Relaxed structures from a DFT study of Na on Zn's site at the threading edge (a-type) dislocation in ZnO (P63mc)

They can include metastable forms and reference structures, such as a clean host or a free molecule. Learned potentials proposed many of the starting structures, and made any amorphous part.

The defect in the dipole's cell (NaO340Zn339, charge +1), relaxed in r2SCAN:
680
Lattice="27.3351 0 0 1.646 28.0585 -0.0001 0 0 10.4225" pbc="T T T"
Zn 6.194 9.231 0.001
Zn 9.109 9.186 0.006
Zn 19.765 11.277 0.002
Zn 22.877 11.275 0.002
Zn 7.667 12.108 0.007
Zn 21.316 14.083 0.006
Zn 18.256 14.216 0.001
Zn 24.382 14.201 0.001
Zn 6.099 14.918 0.002
Zn 9.222 14.911 0.004
Zn 22.837 16.931 0.001
Zn 19.793 16.955 0.002
Zn 10.785 17.712 0
Zn 7.655 17.766 0.001
Zn 21.323 19.559 0.133
O 9.125 9.231 1.948
O 6.189 9.27 1.941
O 22.806 17.005 1.949
O 21.326 19.916 1.944
O 27.056 20.346 1.946
O 15.559 20.36 1.95
O 19.635 0.177 1.965
O 23.027 0.205 1.974
O 16.247 0.261 1.976
O 26.459 0.336 1.972
O 12.824 0.446 1.977
O 2.576 0.519 1.976
O 9.399 0.637 1.984
O 6.005 0.663 1.983
O 17.958 2.923 1.97
O 21.327 2.893 1.969
O 24.715 2.948 1.971
O 14.57 3.041 1.976
O 0.805 3.085 1.975
O 11.142 3.247 1.984
O 4.259 3.294 1.985
O 7.701 3.463 2.001
O 19.665 5.638 1.969
O 22.996 5.642 1.969
O 16.331 5.713 1.972
O 26.351 5.726 1.971
O 2.413 5.895 1.976
O 12.964 5.867 1.978
O 5.876 6.207 1.997
O 9.524 6.155 1.995
O 21.326 8.438 1.966
O 18.143 8.49 1.966
O 24.512 8.491 1.966
O 15.008 8.637 1.967
O 27.656 8.646 1.965
O 3.359 8.881 1.959
O 11.965 8.853 1.964
O 19.77 11.3 1.965
O 22.873 11.297 1.965
O 25.947 11.446 1.964
O 16.701 11.45 1.965
O 1.622 11.696 1.961
O 13.69 11.683 1.964
O 4.57 12 1.954
O 10.743 11.973 1.957
O 7.668 12.122 1.96
O 21.317 14.119 1.96
O 24.36 14.237 1.959
O 18.279 14.253 1.961
O 15.287 14.517 1.962
O 27.351 14.517 1.96
O 3.009 14.775 1.959
O 12.296 14.76 1.961
O 6.094 14.923 1.964
O 9.227 14.917 1.965
O 19.826 17.03 1.951
O 16.876 17.346 1.958
O 25.753 17.33 1.955
O 1.428 17.57 1.959
O 13.868 17.568 1.961
O 4.514 17.716 1.963
O 10.793 17.712 1.964
O 7.656 17.763 1.965
O 18.58 20.178 1.956
O 24.044 20.156 1.953
O 2.853 20.475 1.958
O 6.046 20.545 1.963
O 9.255 20.548 1.964
O 12.439 20.482 1.96
O 17.764 22.92 1.979
O 24.808 22.885 1.977
O 14.339 23.134 1.972
O 28.258 23.094 1.968
O 4.303 23.229 1.968
O 7.649 23.282 1.969
O 10.985 23.251 1.97
O 19.59 25.53 1.979
O 22.974 25.508 1.976
O 26.423 25.649 1.97
O 16.15 25.716 1.973
O 2.538 25.832 1.97
O 12.728 25.908 1.975
O 5.956 25.967 1.973
O 9.341 25.993 1.975
O 21.286 22.701 2.269
Zn 19.636 2.048 2.585
Zn 16.241 2.138 2.59
Zn 23.03 2.081 2.589
Zn 26.455 2.214 2.591
Zn 12.814 2.328 2.594
Zn 2.574 2.4 2.595
Zn 9.378 2.528 2.599
Zn 6.013 2.552 2.599
Zn 17.984 4.789 2.593
Zn 21.331 4.758 2.593
Zn 24.689 4.816 2.594
Zn 14.62 4.908 2.596
Zn 0.744 4.952 2.596
Zn 11.198 5.114 2.603
Zn 4.193 5.16 2.605
Zn 7.697 5.359 2.611
Zn 19.72 7.496 2.602
Zn 22.933 7.5 2.601
Zn 16.533 7.563 2.603
Zn 26.129 7.576 2.602
Zn 1.921 7.707 2.601
Zn 13.413 7.687 2.603
Zn 4.929 7.901 2.602
Zn 10.394 7.869 2.604
Zn 18.188 10.339 2.607
Zn 21.321 10.287 2.607
Zn 24.457 10.34 2.606
Zn 15.115 10.488 2.605
Zn 27.539 10.495 2.603
Zn 3.211 10.728 2.596
Zn 12.107 10.703 2.599
Zn 6.15 11.094 2.613
Zn 9.164 11.062 2.615
Zn 19.754 13.14 2.608
Zn 22.877 13.137 2.607
Zn 16.689 13.299 2.602
Zn 25.954 13.293 2.601
Zn 13.699 13.54 2.598
Zn 1.61 13.552 2.596
Zn 4.598 13.842 2.606
Zn 10.711 13.817 2.607
Zn 7.659 13.961 2.615
Zn 21.308 15.947 2.607
Zn 18.235 16.093 2.599
Zn 24.398 16.075 2.599
Zn 15.284 16.377 2.596
Zn 27.352 16.375 2.595
Zn 3.021 16.629 2.6
Zn 12.28 16.615 2.602
Zn 6.099 16.775 2.607
Zn 9.209 16.769 2.608
Zn 22.784 18.832 2.592
Zn 19.849 18.861 2.595
Zn 16.993 19.213 2.582
Zn 25.63 19.194 2.58
Zn 1.327 19.434 2.589
Zn 13.96 19.432 2.591
Zn 4.467 19.579 2.596
Zn 7.651 19.626 2.599
Zn 10.83 19.575 2.597
Zn 19.487 21.917 2.569
Zn 23.074 21.877 2.566
Zn 16.011 22.2 2.561
Zn 26.571 22.18 2.556
Zn 2.64 22.339 2.58
Zn 12.639 22.345 2.584
Zn 5.987 22.415 2.588
Zn 9.311 22.417 2.59
Zn 21.278 24.614 2.596
Zn 17.836 24.802 2.565
Zn 24.722 24.763 2.563
Zn 14.399 25.011 2.584
Zn 28.185 24.969 2.581
Zn 4.275 25.106 2.587
Zn 11.016 25.126 2.591
Zn 7.653 25.157 2.591
Zn 19.575 27.416 2.577
Zn 22.977 27.392 2.576
Zn 26.414 27.53 2.586
Zn 16.144 27.599 2.588
Zn 2.534 27.713 2.588
Zn 5.966 27.849 2.592
Zn 12.718 27.792 2.591
Zn 9.342 27.873 2.596
Zn 7.644 8.373 2.773
O 19.85 18.821 4.535
O 22.779 18.792 4.53
O 25.625 19.175 4.55
O 19.636 2.073 4.575
O 23.032 2.108 4.576
O 16.239 2.163 4.579
O 26.457 2.244 4.578
O 2.576 2.427 4.584
O 12.811 2.353 4.585
O 9.38 2.537 4.594
O 6.01 2.562 4.593
O 17.984 4.809 4.575
O 21.331 4.78 4.573
O 24.689 4.84 4.574
O 14.619 4.93 4.58
O 0.745 4.978 4.578
O 11.192 5.138 4.592
O 4.201 5.185 4.592
O 7.699 5.333 4.613
O 19.72 7.508 4.569
O 22.933 7.513 4.569
O 16.532 7.571 4.569
O 26.129 7.587 4.567
O 1.922 7.714 4.564
O 13.41 7.692 4.567
O 4.921 7.906 4.558
O 10.394 7.874 4.563
O 7.635 8.083 4.611
O 18.182 10.339 4.57
O 21.32 10.291 4.571
O 24.463 10.341 4.57
O 15.104 10.482 4.57
O 27.549 10.49 4.568
O 3.222 10.728 4.564
O 12.094 10.699 4.568
O 6.17 11.047 4.56
O 9.14 11.009 4.564
O 19.749 13.136 4.569
O 22.882 13.133 4.568
O 16.676 13.287 4.567
O 25.967 13.283 4.565
O 1.625 13.541 4.566
O 13.684 13.528 4.568
O 4.616 13.818 4.565
O 10.692 13.79 4.568
O 7.658 13.933 4.569
O 21.309 15.933 4.56
O 18.228 16.076 4.559
O 24.405 16.059 4.557
O 15.279 16.362 4.566
O 27.356 16.361 4.564
O 3.03 16.611 4.567
O 12.27 16.595 4.569
O 6.102 16.758 4.57
O 9.204 16.751 4.571
O 16.997 19.191 4.553
O 1.326 19.414 4.564
O 13.961 19.411 4.567
O 4.467 19.566 4.569
O 7.651 19.616 4.571
O 10.829 19.56 4.571
O 19.417 21.9 4.624
O 23.146 21.86 4.625
O 15.987 22.187 4.568
O 26.596 22.169 4.565
O 2.644 22.337 4.572
O 12.634 22.341 4.575
O 5.987 22.416 4.574
O 9.31 22.417 4.575
O 21.277 24.641 4.63
O 17.819 24.824 4.569
O 24.738 24.787 4.567
O 14.394 25.025 4.577
O 28.19 24.988 4.574
O 4.276 25.121 4.576
O 11.014 25.138 4.578
O 7.653 25.17 4.578
O 19.57 27.443 4.575
O 22.981 27.419 4.573
O 16.139 27.624 4.581
O 26.418 27.559 4.577
O 2.536 27.74 4.578
O 12.716 27.809 4.583
O 5.965 27.868 4.582
O 9.341 27.889 4.585
Zn 19.635 0.184 5.192
Zn 23.018 0.219 5.19
Zn 16.255 0.272 5.191
Zn 26.455 0.359 5.193
Zn 2.574 0.541 5.196
Zn 12.827 0.462 5.195
Zn 9.401 0.644 5.198
Zn 6.004 0.671 5.198
Zn 17.961 2.93 5.193
Zn 21.325 2.901 5.193
Zn 14.573 3.05 5.194
Zn 24.711 2.961 5.192
Zn 0.804 3.102 5.193
Zn 4.262 3.31 5.195
Zn 11.141 3.258 5.195
Zn 7.7 3.44 5.2
Zn 19.665 5.637 5.194
Zn 22.996 5.642 5.193
Zn 16.33 5.708 5.191
Zn 26.353 5.725 5.188
Zn 2.427 5.892 5.176
Zn 12.954 5.86 5.181
Zn 5.918 6.229 5.159
Zn 9.493 6.162 5.166
Zn 21.325 8.427 5.204
Zn 18.144 8.476 5.204
Zn 24.511 8.478 5.203
Zn 15.012 8.62 5.203
Zn 27.65 8.63 5.202
Zn 11.977 8.841 5.204
Zn 3.344 8.873 5.202
Zn 6.194 9.231 5.212
Zn 9.109 9.185 5.217
Zn 19.766 11.284 5.213
Zn 22.876 11.281 5.213
Zn 16.694 11.434 5.209
Zn 25.954 11.43 5.208
Zn 1.625 11.686 5.203
Zn 13.686 11.671 5.205
Zn 4.58 11.983 5.206
Zn 10.731 11.951 5.208
Zn 7.667 12.108 5.218
Zn 21.317 14.096 5.218
Zn 18.262 14.232 5.21
Zn 24.376 14.217 5.21
Zn 15.272 14.507 5.202
Zn 27.366 14.507 5.201
Zn 12.282 14.747 5.207
Zn 3.022 14.765 5.206
Zn 6.098 14.918 5.214
Zn 9.222 14.911 5.215
Zn 19.808 16.993 5.209
Zn 22.824 16.97 5.208
Zn 16.862 17.347 5.198
Zn 25.767 17.333 5.197
Zn 1.438 17.566 5.204
Zn 13.858 17.562 5.206
Zn 4.518 17.717 5.21
Zn 10.788 17.712 5.211
Zn 7.655 17.766 5.212
Zn 18.568 20.186 5.181
Zn 24.054 20.164 5.177
Zn 15.558 20.368 5.199
Zn 27.057 20.357 5.197
Zn 2.85 20.486 5.202
Zn 12.441 20.49 5.204
Zn 6.045 20.556 5.206
Zn 9.256 20.558 5.207
Zn 21.28 22.725 5.182
Zn 24.81 22.92 5.186
Zn 17.76 22.954 5.187
Zn 28.248 23.118 5.19
Zn 14.349 23.153 5.193
Zn 4.298 23.25 5.197
Zn 7.648 23.3 5.199
Zn 10.99 23.268 5.199
Zn 19.586 25.544 5.191
Zn 22.977 25.523 5.191
Zn 16.158 25.735 5.193
Zn 26.413 25.673 5.191
Zn 2.533 25.858 5.194
Zn 12.732 25.925 5.196
Zn 5.954 25.986 5.197
Zn 9.342 26.009 5.198
Zn 21.324 19.69 5.366
O 24.061 20.134 7.129
O 18.566 20.158 7.134
O 19.636 0.17 7.182
O 23.025 0.204 7.179
O 16.249 0.26 7.182
O 26.459 0.337 7.183
O 12.824 0.447 7.188
O 2.576 0.519 7.187
O 9.399 0.638 7.194
O 6.005 0.664 7.194
O 17.959 2.922 7.181
O 21.326 2.891 7.18
O 24.714 2.948 7.181
O 14.571 3.04 7.186
O 0.805 3.086 7.185
O 11.142 3.248 7.195
O 4.259 3.294 7.195
O 7.701 3.463 7.212
O 19.665 5.638 7.18
O 22.996 5.642 7.18
O 16.332 5.712 7.183
O 26.35 5.726 7.182
O 2.413 5.895 7.187
O 12.965 5.867 7.188
O 5.876 6.207 7.208
O 9.524 6.155 7.206
O 21.325 8.438 7.177
O 18.143 8.49 7.177
O 24.512 8.49 7.177
O 15.008 8.637 7.178
O 27.656 8.646 7.176
O 3.359 8.88 7.17
O 11.965 8.853 7.175
O 9.125 9.231 7.159
O 6.189 9.27 7.152
O 19.77 11.3 7.176
O 22.873 11.296 7.176
O 25.947 11.446 7.174
O 16.701 11.45 7.176
O 1.622 11.696 7.172
O 13.69 11.683 7.175
O 4.57 12 7.165
O 10.743 11.973 7.168
O 7.668 12.122 7.172
O 21.317 14.12 7.172
O 24.361 14.236 7.169
O 18.278 14.252 7.17
O 15.286 14.517 7.172
O 27.353 14.516 7.17
O 3.01 14.775 7.17
O 12.296 14.76 7.172
O 6.094 14.923 7.175
O 9.227 14.917 7.176
O 19.826 17.029 7.159
O 22.807 17.004 7.156
O 16.873 17.347 7.167
O 25.757 17.33 7.164
O 1.43 17.57 7.17
O 13.866 17.568 7.172
O 4.515 17.716 7.173
O 10.792 17.712 7.175
O 7.656 17.763 7.176
O 21.329 19.93 7.207
O 27.061 20.346 7.16
O 15.556 20.36 7.164
O 2.855 20.475 7.168
O 6.047 20.545 7.173
O 9.255 20.548 7.174
O 12.438 20.482 7.17
O 21.282 22.721 7.207
O 17.738 22.934 7.167
O 24.833 22.897 7.165
O 14.335 23.135 7.175
O 28.262 23.094 7.172
O 4.304 23.23 7.177
O 7.649 23.283 7.179
O 10.984 23.251 7.179
O 19.567 25.534 7.176
O 22.997 25.51 7.176
O 16.147 25.717 7.184
O 26.426 25.65 7.181
O 2.539 25.833 7.181
O 12.726 25.908 7.185
O 5.956 25.967 7.184
O 9.34 25.993 7.186
Zn 19.636 2.044 7.8
Zn 16.242 2.136 7.801
Zn 23.029 2.078 7.799
Zn 26.454 2.214 7.802
Zn 12.815 2.328 7.804
Zn 2.574 2.4 7.805
Zn 9.379 2.528 7.809
Zn 6.013 2.552 7.81
Zn 17.984 4.787 7.805
Zn 21.33 4.757 7.804
Zn 24.688 4.815 7.805
Zn 14.62 4.907 7.806
Zn 0.744 4.952 7.806
Zn 11.199 5.114 7.814
Zn 4.193 5.16 7.815
Zn 7.697 5.359 7.822
Zn 19.72 7.496 7.813
Zn 22.933 7.5 7.812
Zn 16.533 7.563 7.813
Zn 26.128 7.576 7.812
Zn 1.921 7.707 7.812
Zn 13.413 7.687 7.814
Zn 4.929 7.901 7.812
Zn 10.394 7.869 7.815
Zn 18.188 10.339 7.817
Zn 21.321 10.287 7.817
Zn 24.458 10.34 7.817
Zn 15.115 10.488 7.815
Zn 27.539 10.495 7.814
Zn 3.211 10.728 7.807
Zn 12.107 10.703 7.81
Zn 6.15 11.094 7.824
Zn 9.164 11.062 7.826
Zn 19.753 13.141 7.817
Zn 22.878 13.137 7.817
Zn 16.688 13.299 7.812
Zn 25.955 13.293 7.811
Zn 13.699 13.54 7.808
Zn 1.611 13.552 7.807
Zn 4.599 13.842 7.818
Zn 10.711 13.817 7.819
Zn 7.659 13.961 7.826
Zn 21.309 15.949 7.816
Zn 18.235 16.094 7.805
Zn 24.399 16.075 7.804
Zn 15.283 16.377 7.806
Zn 27.353 16.374 7.805
Zn 3.022 16.629 7.812
Zn 12.279 16.615 7.813
Zn 6.099 16.775 7.818
Zn 9.209 16.769 7.819
Zn 22.796 18.83 7.801
Zn 19.84 18.861 7.804
Zn 16.989 19.213 7.802
Zn 25.637 19.193 7.8
Zn 1.331 19.433 7.802
Zn 13.958 19.431 7.804
Zn 4.469 19.579 7.807
Zn 7.651 19.626 7.81
Zn 10.829 19.574 7.808
Zn 19.438 21.911 7.759
Zn 23.126 21.867 7.753
Zn 16.002 22.201 7.782
Zn 26.58 22.181 7.777
Zn 2.641 22.34 7.789
Zn 12.638 22.346 7.793
Zn 5.987 22.415 7.798
Zn 9.31 22.417 7.8
Zn 21.278 24.633 7.794
Zn 17.827 24.803 7.798
Zn 24.731 24.763 7.796
Zn 14.397 25.011 7.795
Zn 28.187 24.968 7.792
Zn 4.276 25.106 7.797
Zn 11.015 25.126 7.801
Zn 7.653 25.157 7.802
Zn 19.572 27.41 7.802
Zn 22.98 27.386 7.802
Zn 26.413 27.532 7.795
Zn 16.145 27.601 7.796
Zn 2.534 27.713 7.798
Zn 5.966 27.849 7.802
Zn 12.718 27.792 7.801
Zn 9.342 27.873 7.806
Zn 7.644 8.373 7.984
O 19.81 18.78 9.742
O 22.819 18.751 9.738
O 19.208 21.838 9.721
O 23.361 21.797 9.719
O 21.275 24.837 9.738
O 19.636 2.081 9.787
O 23.039 2.121 9.786
O 16.231 2.176 9.789
O 26.46 2.248 9.789
O 2.578 2.429 9.795
O 12.808 2.357 9.796
O 9.379 2.539 9.804
O 6.011 2.563 9.804
O 17.983 4.811 9.786
O 21.331 4.782 9.785
O 24.691 4.845 9.785
O 14.616 4.934 9.79
O 0.747 4.98 9.789
O 11.191 5.139 9.803
O 4.202 5.186 9.803
O 7.699 5.333 9.824
O 19.72 7.507 9.78
O 22.933 7.513 9.78
O 16.531 7.57 9.78
O 26.13 7.587 9.778
O 1.924 7.714 9.775
O 13.407 7.693 9.778
O 4.922 7.906 9.769
O 10.393 7.874 9.774
O 7.635 8.083 9.822
O 18.18 10.336 9.781
O 21.32 10.288 9.781
O 24.464 10.339 9.78
O 15.1 10.478 9.781
O 27.552 10.488 9.779
O 3.224 10.726 9.775
O 12.091 10.698 9.778
O 6.171 11.047 9.771
O 9.14 11.009 9.776
O 19.746 13.129 9.779
O 22.884 13.127 9.778
O 16.669 13.279 9.777
O 25.973 13.275 9.775
O 1.63 13.537 9.776
O 13.678 13.523 9.779
O 4.617 13.818 9.777
O 10.69 13.79 9.779
O 7.658 13.932 9.78
O 21.308 15.921 9.771
O 24.419 16.039 9.764
O 18.212 16.056 9.766
O 15.265 16.35 9.776
O 27.369 16.35 9.774
O 3.035 16.609 9.778
O 12.265 16.593 9.781
O 6.104 16.757 9.781
O 9.202 16.75 9.782
O 25.658 19.148 9.768
O 16.965 19.164 9.771
O 1.34 19.411 9.775
O 13.947 19.408 9.778
O 4.472 19.565 9.78
O 7.651 19.615 9.782
O 10.824 19.56 9.782
O 15.941 22.192 9.783
O 26.642 22.175 9.78
O 2.659 22.338 9.782
O 12.619 22.342 9.784
O 5.99 22.416 9.784
O 9.306 22.417 9.785
O 17.812 24.835 9.798
O 24.744 24.798 9.797
O 14.386 25.031 9.788
O 28.197 24.995 9.785
O 4.279 25.124 9.787
O 11.011 25.14 9.789
O 7.653 25.171 9.789
O 19.549 27.481 9.792
O 23.002 27.459 9.79
O 16.131 27.631 9.79
O 26.426 27.567 9.787
O 2.54 27.744 9.789
O 12.712 27.813 9.794
O 5.966 27.87 9.793
O 9.34 27.89 9.795
Zn 19.635 0.183 10.393
Zn 23.034 0.234 10.405
Zn 16.239 0.287 10.406
Zn 26.46 0.363 10.404
Zn 2.577 0.544 10.407
Zn 12.822 0.467 10.406
Zn 9.398 0.647 10.41
Zn 6.004 0.673 10.41
Zn 17.959 2.93 10.403
Zn 21.327 2.901 10.403
Zn 24.717 2.967 10.404
Zn 0.807 3.104 10.404
Zn 14.567 3.056 10.405
Zn 4.263 3.311 10.406
Zn 11.138 3.26 10.406
Zn 7.699 3.441 10.412
Zn 19.665 5.636 10.405
Zn 22.996 5.641 10.404
Zn 16.329 5.707 10.402
Zn 26.355 5.726 10.399
Zn 2.428 5.893 10.388
Zn 12.952 5.862 10.392
Zn 5.919 6.23 10.37
Zn 9.491 6.162 10.377
Zn 21.325 8.425 10.415
Zn 18.143 8.474 10.415
Zn 24.511 8.476 10.414
Zn 15.011 8.618 10.415
Zn 27.652 8.628 10.414
Zn 11.975 8.841 10.416
Zn 3.345 8.872 10.413
Zn 16.691 11.427 10.421
Zn 25.956 11.424 10.42
Zn 1.627 11.683 10.415
Zn 13.684 11.667 10.416
Zn 4.58 11.983 10.417
Zn 10.73 11.951 10.419
Zn 15.266 14.498 10.414
Zn 27.371 14.499 10.413
Zn 12.28 14.746 10.418
Zn 3.024 14.764 10.417
Zn 16.849 17.326 10.41
Zn 25.778 17.312 10.409
Zn 1.442 17.564 10.415
Zn 13.853 17.56 10.416
Zn 4.521 17.717 10.421
Zn 24.087 20.144 10.399
Zn 18.535 20.166 10.401
Zn 15.545 20.369 10.405
Zn 27.071 20.358 10.402
Zn 2.858 20.488 10.414
Zn 12.433 20.492 10.416
Zn 6.047 20.557 10.417
Zn 9.254 20.559 10.418
Na 21.289 22.678 10.366
Zn 17.735 22.946 10.396
Zn 24.837 22.912 10.394
Zn 28.271 23.127 10.407
Zn 14.325 23.161 10.409
Zn 4.306 23.254 10.41
Zn 7.648 23.302 10.411
Zn 10.982 23.271 10.411
Zn 22.962 25.543 10.391
Zn 19.6 25.564 10.391
Zn 16.151 25.742 10.403
Zn 26.42 25.68 10.402
Zn 2.538 25.863 10.406
Zn 12.726 25.93 10.407
Zn 5.955 25.989 10.408
Zn 9.34 26.011 10.41
